First-principles data

IrGe₂ (Fm3̄m) / r²SCAN / Ge-p PDOS at EF 0.200 per eV per atom of any kind